First-principles data

With MACE-MPA-0 (machine-learned potential), we obtain for Sc3GaC (P6_3/mmc, #194) (remark: without LO-TO splitting) a maximum zone-center phonon frequency (no LO-TO splitting) of 559 cm⁻¹.
Calculations on Ti6IrPd (I4/mmm, #139) with PBEsol yield a ρ(300 K) of 68.8 micro-ohm cm.
With r2SCAN, we obtain for V6NiPt (Pm-3, #200) (remark: without LO-TO splitting) a maximum zone-center phonon frequency (no LO-TO splitting) of 314 cm⁻¹.
With PBEsol, we obtain for Cu2CdGeSeS3 (P1, #1) a transverse sound velocity vt of the polycrystalline aggregate of 2.361 km/s and a Debye temperature ΘD from the average sound velocity of 289.7 K.
With r2SCAN, we obtain for α-cristobalite SiO2 a theoretical bandgap energy of 6.33 eV. Measurements on SiO2 (α-quartz, P3121) find a band gap of 8.9 eV.
Calculations on HfTaSi2C4 (P3m1, #156) with r2SCAN yield a volume per atom of 12.7 Å3/atom.
With r2SCAN, we obtain for Tl2PdHgCl6 (C2/m) an a-axis lattice constant of 11.71 angstrom, a b of 6.931 angstrom, a cell length c of 8.032 angstrom, a mass per unit volume of 5.315 g/cm³, an average nearest-neighbor distance of 2.489 angstrom and a lattice angle β of the conventional cell of 117.2 °.
Calculations on TiMo2Cr (P4/mmm, #123) with r2SCAN yield a mass per unit volume of 8.302 g/cm³, an average nearest-neighbor distance of 2.640 angstrom, an a-axis lattice constant of 3.056 angstrom, a cell length c of 6.249 angstrom and an average Mo-site bond length (13 nearest neighbors) of 2.808 angstrom.
With HSE06+D3(BJ), we obtain for cinnabar-type HgO (remark: without LO-TO splitting) a maximum zone-center phonon frequency (no LO-TO splitting) of 629 cm⁻¹.
With PET-OMAD-S (machine-learned potential), we obtain for CsTl2I3 (P-3m1, #164) a shear modulus (VRH average) of 5.38 GPa, a VRH-averaged elastic modulus E of 14.36 GPa, a c11 of 22.18 GPa, a c12 of 8.26 GPa, a c13 of 13.19 GPa and a c33 of 16.23 GPa.
With r2SCAN, we obtain for WFe5 (P-62m, #189) a bulk modulus K of 315 GPa.
Calculations on Ni2In3 (P-3m1, #164) (under uniaxial strain of -0.8% in the [11-20] direction) with r2SCAN (remark: without LO-TO splitting) yield a maximum zone-center phonon frequency (no LO-TO splitting) of 207 cm⁻¹.